| Compound | Case | Method | Result |
|---|---|---|---|
| the reactant complex of the gas-phase ligand exchange Cu(acac)2 + SiH(CH3)3 → CuH(acac) + Si(CH3)3(OC(CH3)(CHC(CH3)(O))) | doublet; acac: acetylacetonate | ωB97X-D3(BJ) | Cu-O internuclear distance for the bond broken in going from reactants to products 1.93 Å; Mayer bond order of the Cu–O bond broken in the reaction 1.13; Si-H internuclear distance for the bond broken in going from reactants to products 1.49 Å; Mayer bond order of the Si–H bond broken in the reaction 0.89; Cu–H distance (bond formed in the reaction) 2.31 Å; Mayer bond order of the new Cu–H bond made by the reaction 0.05 |
| gaseous Cu(acac)(C2Me2) | name: (acetylacetonato)(2-butyne)copper | ωB97X-D3(BJ) | copper–oxygen distance (centre to ligand) 1.949 Å; copper–carbon distance (centre to ligand) 1.973 Å; C2Me2-Cu-O angle 131 degrees; O–Cu–O angle 98 deg |